First-principles data

NiAl2TeO6 (space group C2/c) by r2SCAN+U => Te 5p orbital occupancy per atom 1.8, mean energy of the filled tellurium 5p states measured from the valence band edge -5.06 eV, O 2p orbital occupancy per atom 5.2, mean energy of the filled oxygen 2p states measured from the valence band edge -3.26 eV
TiNbGa (space group P6₃/mmc) by r²SCAN => Ti 3d orbital occupancy per atom 2.9, centre of gravity of the occupied Ti 3d states with respect to the Fermi energy -1.60 eV, Nb 4d orbital occupancy per atom 4.3, centre of gravity of the occupied Nb 4d states with respect to the Fermi energy -1.89 eV, Ga 4s orbital occupancy per atom 1.1, centre of gravity of the occupied Ga 4s states with respect to the Fermi energy -7.00 eV